Calculations on Pb4SSe2Te (space group P4/mmm) with PBEsol yield an elastic constant C44 of 15.92 GPa, a Poisson's ratio (Hill average) of 0.266, a longitudinal speed of sound in a polycrystal of 3.321 km/s, a transverse speed of sound in a polycrystal of 1.876 km/s and an elastic Debye temperature of 202.0 K.
Calculations on NbCu₃S₂Te₂ (space group Cmm2, #35) with PBEsol (remark: without LO-TO splitting) yield a top optical phonon of 415 cm⁻¹.
With r2SCAN, we obtain for SnHfO₄ (space group I4₁/amd, #141) a highest zone-centre vibration of the computed cell of 863.9 cm⁻¹.
With PET-OMat-S (machine-learned potential), we obtain for GaCo₄Nb (space group F4̄3m, #216) a lowest optical phonon at the zone centre (negative if imaginary) of -63.37 cm⁻¹.
With HSE06, we obtain for Hf3ZrC4 (space group P4/mmm) a calculated band gap of 0.0 eV.
With rVV10, we obtain for PtGeS2Se (space group C2/m) a mean electron mass of 0.41 electron masses.
With r2SCAN, we obtain for Na₂BeSiSe₄ (space group I4̄, #82) a mean electronic relative permittivity of 4.798, a long-wavelength refractive index (mean over directions) of 2.190 and a birefringence (extraordinary less ordinary index) of -0.012.
Calculations on SrCaNBr (space group P2/m) with PBEsol yield a transverse speed of sound in a polycrystal of 2.829 km/s and an elastic Debye temperature of 333.2 K.